Q: What does r2SCAN+rVV10 on rev-vdW-DF2 geometries give for an ordered monolayer of the thiol C12H26S (R-SH → RS* + ½ H2, R = dodecyl) on bare Mo(110) (4.09 molecules per nm², 2 per cell) (remark: not checked against measurements)?
A: The reaction energy per molecule relative to the uncoated surface and gas-phase molecules (negative = favorable) is -3.62 eV and the Φ_bare is 4.77 eV.

Task: estimate the optB88-vdW on rev-vdW-DF2 geometries result for an ordered monolayer of the thiol C4H10S (R-SH → RS* + ½ H2, R = butyl) on unmodified ruthenium (0001) (molecular coverage 5.29 nm⁻², 1 per periodic cell) (remark: not checked against measurements).
Answer: reaction energy per molecule relative to the uncoated surface and gas-phase molecules (negative = favorable) -2.41 eV

Q: What does optB88-vdW on rev-vdW-DF2 geometries give for an ordered monolayer of the thiol C11H22S (R-SH → RS* + H*, R = undec-10-enyl, H* on a surface anion) on pristine m-WO3(001) (molecular coverage 3.69 nm⁻², 2 per periodic cell) (remark: not checked against measurements; protons moved, so the layer isn't quite the equation's product)?
A: The reaction energy per molecule relative to the uncoated surface and gas-phase molecules (negative = favorable) is -2.15 eV.

Q: What does rev-vdW-DF2 give for an ordered monolayer of the alkyne C6H10 (Si-H* + R-C≡CH → Si-CH=CHR*, R = butyl) on Si(111) with a full monolayer of atomic H in atop positions (molecular coverage 5.21 nm⁻², 2 per periodic cell) (remark: not checked against measurements)?
A: The reaction energy per molecule relative to the uncoated surface and gas-phase molecules (negative = favorable) is -2.06 eV and the area-normalized reaction energy with respect to the uncoated substrate and the vapor (negative values favorable) is -10.7 eV/nm².

Task: estimate the BEEF-vdW on rev-vdW-DF2 geometries result for an ordered monolayer of the phosphonic acid C10H6F17O3P (R-PO(OH)2 → RPO3H* + H*, R = 1H,1H,2H,2H-perfluorodecyl, H* on a surface anion) on bare anatase TiO2(101) (2.58 molecules per nm², 1 per cell) (remark: not checked against measurements).
Answer: reaction energy per molecule relative to the uncoated surface and gas-phase molecules (negative = favorable) -2.50 eV

Q: What does r2SCAN+rVV10 on rev-vdW-DF2 geometries give for an ordered monolayer of the carboxylic acid C3H6O2 (R-COOH → RCOO* + H*, R = ethyl, H* on a surface anion) on pristine m-HfO2(001) (molecular coverage 2.53 nm⁻², 2 per periodic cell) (remark: not checked against measurements; includes a rearrangement of the surface)?
A: The reaction energy per molecule relative to the uncoated surface and gas-phase molecules (negative = favorable) is -3.15 eV.

Q: What does r2SCAN+rVV10 on rev-vdW-DF2 geometries give for an ordered monolayer of the phosphonic acid C12H11O3P (R-PO(OH)2 → RPO3H* + ½ H2, R = biphenyl-4-yl) on unmodified copper (111) (molecular coverage 3.64 nm⁻², 1 per periodic cell) (remark: not checked against measurements)?
A: The reaction energy per molecule relative to the uncoated surface and gas-phase molecules (negative = favorable) is -2.27 eV and the Φ_bare is 4.95 eV.

Task: estimate the BEEF-vdW on rev-vdW-DF2 geometries result for an ordered monolayer of the phosphonic acid C10H6F17O3P (R-PO(OH)2 → RPO3H* + H*, R = 1H,1H,2H,2H-perfluorodecyl, H* on a surface anion) on pristine Cu2O(111) (molecular coverage 1.61 nm⁻², 1 per periodic cell) (remark: not checked against measurements; a non-stoichiometric surface may be more stable; protons moved, so the layer isn't quite the equation's product; includes a rearrangement of the surface).
Answer: reaction energy per molecule relative to the uncoated surface and gas-phase molecules (negative = favorable) -2.49 eV

Task: estimate the optB88-vdW on rev-vdW-DF2 geometries result for an ordered monolayer of the carboxylic acid C13H26O2 (R-COOH → RCOO* + ½ H2, R = dodecyl) on unmodified gold (111) (molecular coverage 4.58 nm⁻², 1 per periodic cell) (remark: not checked against measurements; without the herringbone reconstruction).
Answer: reaction energy per molecule relative to the uncoated surface and gas-phase molecules (negative = favorable) -1.17 eV

Q: What does BEEF-vdW on rev-vdW-DF2 geometries give for an ordered monolayer of the phosphonic acid C12H27O3P (R-PO(OH)2 → RPO3H* + ½ H2, R = dodecyl) on unmodified tantalum (110) (molecular coverage 5.21 nm⁻², 2 per periodic cell) (remark: not checked against measurements)?
A: The reaction energy per molecule relative to the uncoated surface and gas-phase molecules (negative = favorable) is -3.05 eV and the Φ_bare is 5.01 eV.

Task: estimate the r2SCAN+rVV10 on rev-vdW-DF2 geometries result for an ordered monolayer of the silanetriol C10H7F17O3Si (O-H* + R-Si(OH)3 → O-Si(OH)2R* + H2O, R = 1H,1H,2H,2H-perfluorodecyl) on SiO2(0001) (α-quartz, 9.7 geminal SiOH/nm²) (molecular coverage 2.44 nm⁻², 1 per periodic cell) (remark: not checked against measurements; the silanes aren't cross-linked).
Answer: reaction energy per molecule relative to the uncoated surface and gas-phase molecules (negative = favorable) -1.26 eV

Task: estimate the rev-vdW-DF2 result for an ordered monolayer of the carboxylic acid C3H6O2 (R-COOH → RCOO* + H*, R = ethyl, H* on a surface anion) on pristine m-ZrO2(-111) (molecular coverage 4.51 nm⁻², 2 per periodic cell) (remark: not checked against measurements).
Answer: reaction energy per molecule relative to the uncoated surface and gas-phase molecules (negative = favorable) -1.97 eV and area-normalized reaction energy with respect to the uncoated substrate and the vapor (negative values favorable) -8.9 eV/nm²

Q: What does optB88-vdW on rev-vdW-DF2 geometries give for an ordered monolayer of the phosphonic acid C4H11O3P (R-PO(OH)2 → RPO3* + H2, R = butyl) on unmodified tungsten (110) (molecular coverage 4.72 nm⁻², 1 per periodic cell) (remark: not checked against measurements)?
A: The reaction energy per molecule relative to the uncoated surface and gas-phase molecules (negative = favorable) is -3.91 eV.

Q: What does BEEF-vdW on rev-vdW-DF2 geometries give for an ordered monolayer of the carboxylic acid C5H10O2 (R-COOH → RCOO* + ½ H2, R = butyl) on pristine TiN(100) (molecular coverage 4.48 nm⁻², 2 per periodic cell) (remark: not checked against measurements)?
A: The reaction energy per molecule relative to the uncoated surface and gas-phase molecules (negative = favorable) is -2.33 eV and the Φ_bare is 3.14 eV.

Q: What does BEEF-vdW on rev-vdW-DF2 geometries give for an ordered monolayer of the phosphonic acid C18H39O3P (R-PO(OH)2 → RPO3H* + H*, R = octadecyl, H* on a surface anion) on bare (0001) surface of α-Al2O3 (molecular coverage 5.11 nm⁻², 1 per periodic cell) (remark: not checked against measurements; protons moved, so the layer isn't quite the equation's product; includes a rearrangement of the surface)?
A: The reaction energy per molecule relative to the uncoated surface and gas-phase molecules (negative = favorable) is -3.71 eV.

Task: estimate the r2SCAN+rVV10 on rev-vdW-DF2 geometries result for an ordered monolayer of the thiol C12H10S (R-SH → RS* + ½ H2, R = biphenyl-4-yl) on bare Pt(111) (3.75 molecules per nm², 1 per cell) (remark: not checked against measurements).
Answer: reaction energy per molecule relative to the uncoated surface and gas-phase molecules (negative = favorable) -2.38 eV and Φ_bare 5.82 eV

Task: estimate the r2SCAN+rVV10 on rev-vdW-DF2 geometries result for an ordered monolayer of the carboxylic acid C19H38O2 (R-COOH → RCOO* + ½ H2, R = octadecyl) on unmodified iridium (111) (molecular coverage 3.93 nm⁻², 1 per periodic cell) (remark: not checked against measurements; a thicker slab probably binds a little more strongly).
Answer: reaction energy per molecule relative to the uncoated surface and gas-phase molecules (negative = favorable) -2.40 eV

Task: estimate the r2SCAN+rVV10 on rev-vdW-DF2 geometries result for an ordered monolayer of the aminosilane C14H16F17NSi (O-H* + R-SiMe2(NMe2) → O-SiMe2R* + HNMe2, R = 1H,1H,2H,2H-perfluorodecyl) on (0001) face of beta-Si3N4 covered with 6.0 OH and 6.0 NH per nm² (molecular coverage 2 nm⁻², 1 per periodic cell) (remark: not checked against measurements).
Answer: reaction energy per molecule relative to the uncoated surface and gas-phase molecules (negative = favorable) -1.52 eV